Computed values

Formula	Symmetry	Theory	Bulk modulus K [GPa]	experiment
cubic Laves phase LaIr2	-	DFT-r2SCAN	187	-
MnFe2Hg	P4/nmm	DFT-r2SCAN	93	-
spinel LiTi2O4	-	DFT-r2SCAN	140	-
W9Re2N18	#189	DFT-r2SCAN	276	-
Na2ZnSiSe4	I-42m	DFT-r2SCAN	31	-
Ni15VSi8O32	#8	r2SCAN+U	218	-
CoThO3	#62	r2SCAN+U	164	-
BaGa4O7	#176	DFT-r2SCAN	150	-
ThGeO4	I41/amd	DFT-r2SCAN	168	bulk modulus 166 GPa (zircon, powder, 298 K, 3rd order Birch-Murnaghan fit, high-pressure X-ray diffraction)
B2 CoAl	Pm-3m	DFT-r2SCAN	177	bulk modulus 162 GPa (CsCl type)
VO2F·H2O	#7	r2SCAN+rVV10	43	-
LaRhSn	#189	DFT-r2SCAN	100	-
LiSr8Cu3(AsO4)7(SO4)	P1	r2SCAN+U	60	-
Cu2ZnSiSeS3	Cm	DFT-r2SCAN	84	-
BaGe4O9	#188	DFT-r2SCAN	117	-
MgFeIr2	#225	DFT-r2SCAN	211	-